DFT results

Q: What does r²SCAN with HSE06 band edges give for the C_N defect in Ba₂ZnN₂ (I4/mmm)?
A: The classical barrier to nonradiative capture (hole capture at charge -1) is 0.24 eV.

Q: What does r²SCAN with HSE06 band edges give for the Tiᵢ defect in hexagonal BaTiO₃ (P6₃/mmc) (remark: further charges may be stable; The perfect crystal gains by a distortion that a defect or a carrier set off in another calculation, so it is probably unstable at 0 K, and these numbers are for the undistorted form)?
A: The classical barrier to nonradiative capture (hole capture at charge +3) is 1.65 eV.

Task: estimate the r²SCAN+rVV10 with HSE06 band edges result for the Nb_W defect in WO₂Cl₂ (Pmc2₁).
Answer: classical barrier to nonradiative capture (electron capture at charge 0) 0.10 eV

Task: estimate the r²SCAN with HSE06 band edges result for Nb on Ti's site in dolomite-type BaTi(BO3)2 (R-3) (remark: further charges may be stable; The perfect crystal gains by a distortion that a defect or a carrier set off in another calculation, so it is probably unstable at 0 K, and these numbers are for the undistorted form).
Answer: classical barrier to nonradiative capture (hole capture at charge 0) 1.88 eV

Task: estimate the r²SCAN with HSE06 band edges result for the Mn_Ti defect in Ti₃O₃N₂ (Cm) (position 2a, x/a = 0.73, y/b = 0, z/c = 0.89) (remark: further charges may be stable).
Answer: classical barrier to nonradiative capture (electron capture at charge +1) 0.32 eV

Q: What does r²SCAN with HSE06 band edges give for the v_O defect in monoclinic AlNbO₄ (4i position, fractional coordinates 0.14, 0, 0.03)?
A: The classical barrier to nonradiative capture (hole capture at charge +1) is 1.04 eV.

Task: estimate the r²SCAN+rVV10 with HSE06 band edges result for the C_N defect in Ba₃Sr₃Sb₂N₂ (P6₃/mmc).
Answer: classical barrier to nonradiative capture (hole capture at charge -1) 0.26 eV and emission peak if radiative (hole capture at charge -1) 0.58 eV

Q: What does r²SCAN with HSE06 band edges give for Nb on Hf's site in Hf3SnO8 (P2) (site 1a at 0 0 0) (remark: further charges may be stable)?
A: The classical barrier to nonradiative capture (hole capture at charge 0) is 3.62 eV.

Task: estimate the r²SCAN with HSE06 band edges result for Nb on Hf's site in HfZr3O8 (P1).
Answer: classical barrier to nonradiative capture (hole capture at charge 0) 2.84 eV

Q: What does r²SCAN with HSE06 band edges give for Cl on O's site in ilmenite-type LiNbO3 (R-3)?
A: The classical barrier to nonradiative capture (hole capture at charge 0) is 1.87 eV.

Task: estimate the r²SCAN with HSE06 band edges result for the Mg_Ga defect in ordered In₀.₅Ga₁.₅O₃ (Cm) (position 2a, x/a = 0.49, y/b = 0, z/c = 0.52) (remark: The perfect crystal gains by a distortion that a defect or a carrier set off in another calculation, so it is probably unstable at 0 K, and these numbers are for the undistorted form).
Answer: classical barrier to nonradiative capture (electron capture at charge 0) 0.10 eV and emission peak if radiative (electron capture at charge 0) 0.65 eV

Task: estimate the r²SCAN with HSE06 band edges result for the Oᵢ defect in karrooite (MgTi₂O₅) (Cmcm) (remark: further charges may be stable).
Answer: classical barrier to nonradiative capture (electron capture at charge +1) 0.43 eV

Q: What does r²SCAN with HSE06 band edges give for the Bi_Lu defect in LuBi₃O₆ (R3̄) (position 3a, x/a = 0, y/b = 0, z/c = 0) (remark: further charges may be stable)?
A: The classical barrier to nonradiative capture (electron capture at charge +2) is 0.17 eV and the emission peak if radiative (electron capture at charge +2) is 0.84 eV.

Q: What does r²SCAN with HSE06 band edges give for the Sb_Ge defect in Lu₂Ge₂O₇ (P1̄) (2i position, fractional coordinates 0.23, 0.94, 0.35)?
A: The classical barrier to nonradiative capture (hole capture at charge -1) is 0.34 eV.

Task: estimate the r²SCAN with HSE06 band edges result for the Sn_Bi defect in BiNbO₄ (P1̄) (2i position, fractional coordinates 0.22, 0.17, 0.13).
Answer: classical barrier to nonradiative capture (hole capture at charge -1) 0.32 eV

Task: estimate the r²SCAN with HSE06 band edges result for W on Ta's site in Bi3TaO7 (P-1) (site 1b at 0 0 0.5) (remark: further charges may be stable).
Answer: classical barrier to nonradiative capture (hole capture at charge 0) 1.31 eV

Task: estimate the r²SCAN with HSE06 band edges result for vanadium replacing Mg in anti-bixbyite Mg₃N₂ (remark: further charges may be stable).
Answer: classical barrier to nonradiative capture (hole capture at charge +2) 0.15 eV

Task: estimate the r²SCAN with HSE06 band edges result for the Nb_Ti defect in TiGeO₄ (P2₁/c) (remark: further charges may be stable).
Answer: classical barrier to nonradiative capture (hole capture at charge 0) 1.86 eV

Q: What does r²SCAN with HSE06 band edges give for Sb on Ge's site in Ba2ZnGe2O7 (P-421m)?
A: The classical barrier to nonradiative capture (hole capture at charge 0) is 0.34 eV.

Task: estimate the r²SCAN with HSE06 band edges result for the Oᵢ defect in Mg₂Ti₃O₈ (P6₃mc) (remark: further charges may be stable).
Answer: classical barrier to nonradiative capture (electron capture at charge +1) 0.27 eV

Task: estimate the r²SCAN with HSE06 band edges result for Fe on Ta's site in Y3TaO7 (C2221) (remark: further charges may be stable).
Answer: classical barrier to nonradiative capture (electron capture at charge -1) 0.37 eV

Task: estimate the r²SCAN with HSE06 band edges result for the Nᵢ defect in MgSnN₂ (I4̄2d).
Answer: classical barrier to nonradiative capture (electron capture at charge +2) 0.17 eV

Q: What does r²SCAN with HSE06 band edges give for the Si_V defect in V₂Te₂O₉ (P2₁/c) (on the 4e position, fractional coordinates 0.29, 0.54, 0.26)?
A: The classical barrier to nonradiative capture (electron capture at charge 0) is 0.17 eV.

Q: What does r²SCAN with HSE06 band edges give for the Sn_Ba defect in Ba₂TiSnO₆ (Fm3̄m) (remark: further charges may be stable)?
A: The classical barrier to nonradiative capture (electron capture at charge +2) is 0.25 eV.

Task: estimate the r²SCAN with HSE06 band edges result for the Cl_O defect in GaNbO₄ (C2/m) (4i position, fractional coordinates 0.14, 0, 0.02).
Answer: classical barrier to nonradiative capture (hole capture at charge 0) 4.35 eV

Q: What does r²SCAN with HSE06 band edges give for the S_N defect in beta-Ge₃N₄ (P6₃/m) (6h position, fractional coordinates 0.33, 0.3, 0.25) (remark: further charges may be stable)?
A: The classical barrier to nonradiative capture (hole capture at charge 0) is 0.48 eV and the emission peak if radiative (hole capture at charge 0) is 1.82 eV.

Q: What does r²SCAN with HSE06 band edges give for the Oᵢ defect in CuNbO₃ (C2/m)?
A: The classical barrier to nonradiative capture (electron capture at charge -1) is 0.22 eV.

Task: estimate the r²SCAN with HSE06 band edges result for the Fe_Ta defect in Sr₃Ta₆Si₄O₂₆ (P6̄2m) (remark: further charges may be stable).
Answer: classical barrier to nonradiative capture (electron capture at charge -1) 0.32 eV

Task: estimate the r²SCAN with HSE06 band edges result for the Cl_O defect in fergusonite LaNbO₄ (Wyckoff position 8f (0.24, 0.47, 0.18)) (remark: further charges may be stable).
Answer: classical barrier to nonradiative capture (hole capture at charge 0) 2.41 eV

Q: What does r²SCAN with HSE06 band edges give for the Nb_Ti defect in SrTiSiO₅ (C2/c) (remark: further charges may be stable)?
A: The classical barrier to nonradiative capture (hole capture at charge 0) is 2.17 eV.

Task: estimate the r²SCAN with HSE06 band edges result for vanadium replacing Cd in Na₃Cd₂AsO₆ (C2/m).
Answer: classical barrier to nonradiative capture (electron capture at charge +2) 0.07 eV

Task: estimate the r²SCAN with HSE06 band edges result for the Fe_Sb defect in orthorhombic Sb₂O₃ (Pccn) (remark: further charges may be stable).
Answer: classical barrier to nonradiative capture (electron capture at charge 0) 0.01 eV